When the (101) LaCoSb2 surface (space group P4/nmm) (11.9 Å film) is calculated with WC, the DOS near EF (about ±0.2 eV) is 0.611 states/eV per atom, the degree of spin polarisation around EF is 2.35 % and the maximum site-projected spin moment is 0.978 Bohr magnetons.
When the (110) ZrNi5Al4 surface (space group P4/mmm) (6.1 Å film) is calculated with DFT (PBEsol), the DOS near EF (about ±0.2 eV) is 0.605 states/eV per atom.
We ran HSE03 on Mg2RhSi (space group P63/mmc) and found that its DOS near EF (about ±0.2 eV) is 0.195 states/eV per atom.
When a thin film exposing the (11-20) face of CaNbB4 (about 8 Å thick, with Sr for the outermost Ca) is calculated with DFT (PBEsol), the DOS near EF (about ±0.2 eV) is 0.416 states/eV per atom.
We ran DFT (r2SCAN) on the (0001) Ca4Pt2Pd surface (space group R-3m) (7.9 Å film) and found that its DOS near EF (about ±0.2 eV) is 0.340 states/eV per atom.
When the (100) ScFeC2 surface (space group P4/nmm) (5.0 Å film) is calculated with DFT (r2SCAN), the DOS near EF (about ±0.2 eV) is 0.410 states/eV per atom, the degree of spin polarisation around EF is -18.42 % and the maximum site-projected spin moment is 2.877 Bohr magnetons.
We ran PBEsol+D3(BJ)-ATM on the (0001) Cu3Si surface (space group P63/mmc) (10.2 Å film) and found that its DOS near EF (about ±0.2 eV) is 0.362 states/eV per atom.
When the (110) Nb3MoRu2 surface (space group P4/mmm) (4.5 Å film) is calculated with DFT (r2SCAN) (remark: doubtful), the DOS near EF (about ±0.2 eV) is 0.885 states/eV per atom.
We ran r2SCAN+D3(BJ) on a sheet of Zr2VS4Te2 (space group Cm) (2 layers) and found that its DOS near EF (about ±0.2 eV) is 0.339 states/eV per atom, its degree of spin polarisation around EF is 64.92 % and its maximum site-projected spin moment is 1.520 Bohr magnetons.
We ran hybrid DFT (HSE06) on the (10-10) GaAl2C surface (space group P63/mmc) (10.6 Å film) and found that its DOS near EF (about ±0.2 eV) is 0.132 states/eV per atom.
We ran hybrid DFT (HSE06) on Si5C3 (space group P3m1) and found that its DOS near EF (about ±0.2 eV) is 0.145 states/eV per atom.
We ran DFT (r2SCAN) on the (110) Sc5IrNi4 surface (space group P4/mmm) (8.8 Å film) and found that its DOS near EF (about ±0.2 eV) is 0.530 states/eV per atom.
We ran DFT (PBEsol) on the (110) surface of Zr5Ti4Ir4 (space group I4/m) (14.9 Å film) and found that its DOS near EF (about ±0.2 eV) is 1.111 states/eV per atom.
We ran HISS on the (11-20) surface of Hf2S3 (space group R-3) (12.1 Å film) and found that its DOS near EF (about ±0.2 eV) is 0.211 states/eV per atom.
We ran DFT (PBEsol) on the (110) Ta5Mn4Fe surface (space group P4/mmm) (4.3 Å film) and found that its DOS near EF (about ±0.2 eV) is 1.335 states/eV per atom and its maximum site-projected spin moment is 1.255 Bohr magnetons.
When Zn2ZrGe2 (space group Cmcm) is calculated with hybrid DFT (HSE06), the DOS near EF (about ±0.2 eV) is 0.249 states/eV per atom.